Computed values

With r2SCAN, we obtain for a Ga atom (with a share of the trapped electrons; neighbours O at 1.83, 1.83 and 1.91 Å; nearest metal Zn at 2.57 Å; 1.46 Å from the defect) at an O vacancy (charge 0; the missing O was bonded to 2 In, 1 Ga and 1 Zn; nearest metals Ga at 1.5 Å, Zn at 1.8 Å, In at 2.0 Å, In at 2.5 Å and Zn at 3.3 Å) in a-InGaZnO4 model prepared by cooling at 3 K/ps (remark: not checked against measurements; a learned potential made the glass; with the core hole its sign may differ) an initial-state Ga 1s core-level binding energy shift relative to the Ga average in the defect-free film of 0.18 eV and a change in the atom's initial-state Ga 1s binding energy on introducing the defect of 0.37 eV.